DFT results

formula, space group, system, functional, result
WAl12, Im-3, compare: mixture, LDA, volume in the local-density approximation 16.12 Å³ per atom; LDA formation energy -0.080 eV per atom
trigonal K3BiAs6Se12, P-3, -, r2SCAN+rVV10, formation energy -0.50 eV per atom
cubic HfSeS, F-43m, -, r2SCAN+rVV10, formation energy -1.66 eV per atom
LaIr2As2, P4/nmm, -, r²SCAN, calculated bandgap 0.00 eV